{"compound": "In2GaAl2As5", "space_group": "R3m", "system": "(11-20) surface, 6.2 Å film", "method": "DFT-PBEsol", "E_vac − E_VBM [eV]": 5.1}
{"compound": "scheelite-type HfSiO4", "space_group": "I4_1/a, No. 88", "system": "(0 0 1) slab, 5.3 Å slab", "method": "RPBE", "E_vac − E_VBM [eV]": 7.1}
{"compound": "GeSnO4", "space_group": "P2_1/c, No. 14", "system": "(0 0 1) slab, 7.7 Å slab", "method": "DFT-PBE", "E_vac − E_VBM [eV]": 7.2}
{"compound": "GaAlNP", "space_group": "P3m1, No. 156", "system": "(11-20) slab, 6.9 Å slab", "method": "DFT-PBEsol", "E_vac − E_VBM [eV]": 5.3}
{"compound": "SrCaSbI", "space_group": "P4/mmm", "system": "(110) surface, 13.2 Å film", "method": "HSE06+D4", "E_vac − E_VBM [eV]": 3.8}
{"compound": "NaLiC2", "space_group": "Imm2", "system": "(100) surface, 6.1 Å film", "method": "DFT-PBEsol", "E_vac − E_VBM [eV]": 5.0}
{"compound": "GaAl2NAs2", "space_group": "Imm2", "system": "(100) surface, 5.7 Å film", "method": "r²SCAN+D3(BJ)", "E_vac − E_VBM [eV]": 5.4}
{"compound": "strontium calcium titanium oxide SrCaTi2O6", "space_group": "I-42m, No. 121", "system": "(1 0 0) slab, 10.8 Å slab", "method": "DFT-PBEsol", "E_vac − E_VBM [eV]": 6.3}
{"compound": "rhombohedral GeTe", "system": "(11-20) slab, 12.7 Å slab", "method": "DFT-r2SCAN", "E_vac − E_VBM [eV]": 4.9}
{"compound": "MgCd2PAs", "space_group": "P3m1, No. 156", "system": "(11-20) slab, 4.2 Å slab", "method": "DFT (LDA)", "E_vac − E_VBM [eV]": 5.1}
{"compound": "orthorhombic InS", "system": "(0 0 1) slab, 5.9 Å slab", "method": "HSE06@PBE", "E_vac − E_VBM [eV]": 6.0}
{"compound": "zinc-blende GaN", "space_group": "F-43m", "system": "(110) surface, 6.4 Å film", "lab value": "GaN (P63mc): ionisation energy = 7.5 eV (p-type; sum of electron affinity and band gap)", "method": "DFT-r2SCAN", "E_vac − E_VBM [eV]": 6.1}
{"compound": "cesium calcium zinc bromide Cs2CaZnBr6", "space_group": "Fm-3m, No. 225", "system": "(1 1 0) slab, 15.7 Å slab", "method": "DFT (LDA)", "E_vac − E_VBM [eV]": 6.7}
{"compound": "Mo3Se4S2", "system": "2D sheet", "method": "DFT-PBE", "E_vac − E_VBM [eV]": 5.5}
{"compound": "In4Ga4Se3STe4", "system": "2D sheet", "method": "DFT-PBE", "remark": "doubtful", "E_vac − E_VBM [eV]": 5.4}
{"compound": "titanium oxide TiO2", "space_group": "Pnma, No. 62", "system": "(0 1 0) slab, 9.2 Å slab", "lab value": "TiO2 (phase not stated): ionisation energy = 7.3 eV", "method": "RPBE+U", "E_vac − E_VBM [eV]": 7.1}